When Sc₂Ni₃Ga₅ (Cmc2₁) is calculated with r²SCAN, the density is 6.86 g/cm³, the energy above competing phases is 50 meV/atom, the cohesive energy is 4.19 eV/atom and the states at Fermi level is 0.40 per eV per atom.

We ran r2SCAN+rVV10 on LiAgI₂ (I-42d) and found that its calculated band gap is 3.03 eV.